DFT results

## Mg2Cd3S5 (space group C2)
r²SCAN+rVV10 results
volume per atom: 23.9 Å^3/atom

## MnAuF3 (space group P1)
r²SCAN+U results
calculated density: 7.32 g/cc
energy above the convex hull of competing phases: 42 meV/atom
total DOS at the Fermi energy: 0.06 per eV per atom

## Ca2CoFe2N3 (space group Fddd, orthorhombic)
r2SCAN meta-GGA results
remark: the magnetic order is undecided
net magnetic moment μ: 0.25 μB/atom

## Ga2B3 (space group C2/m, monoclinic)
r2SCAN meta-GGA results
E_f: 0.07 eV per atom

## Al2GeSiTe6 (space group P-1)
r²SCAN+rVV10 results
calculated bandgap: 1.47 eV

## MnTiTe2 (space group Pnma, orthorhombic)
r²SCAN+rVV10 results
calculated density: 6.27 g/cc
energy above the convex hull of competing phases: 33 meV/atom
E_coh per atom: 4.01 eV per atom
total DOS at the Fermi energy: 0.05 per eV per atom

## HfPt6In(110) surface (space group Fm-3m, cubic)
r2SCAN meta-GGA results
surface energy: 2.03 J m⁻²

## CuRuO5 (space group P-1, triclinic)
r²SCAN+rVV10 results
calculated density: 5.28 g/cc
energy above the convex hull of competing phases: 35 meV/atom
E_coh per atom: 4.35 eV per atom
total DOS at the Fermi energy: 0.24 per eV per atom

## AlSi2Bi (space group P2221, orthorhombic)
r²SCAN+rVV10 results
calculated density: 4.73 g/cc
energy above the convex hull of competing phases: 203 meV/atom
E_coh per atom: 3.78 eV per atom
total DOS at the Fermi energy: 0.03 per eV per atom

## LaMoN3 (space group Cm, monoclinic)
r2SCAN meta-GGA results
net magnetic moment μ: 0.00 μB/atom

## Cu2ScAlCr8S16 (space group P-4m2), (110) surface
r2SCAN meta-GGA results
remark: may be polar
surface energy: 0.67 J m⁻²

## Si3O4N2H2 (space group I-42m, tetragonal)
r2SCAN meta-GGA results
G: 28 GPa
E: 61 GPa

## Mg2CdTe3 (space group Cc, monoclinic)
r²SCAN+rVV10 results
compression modulus: 40 GPa

## Be4AlO4N (space group R-3m, rhombohedral)
r²SCANh results
volume per atom: 7.2 Å^3/atom

## ScInHfS5 (space group I41md, tetragonal)
r²SCAN+rVV10 results
E_f: -1.58 eV per atom

## Zn3Sc2N4 (space group P63/mmc)
r2SCAN meta-GGA results
calculated density: 5.55 g/cc
energy above the convex hull of competing phases: 0 meV/atom
E_coh per atom: 4.50 eV per atom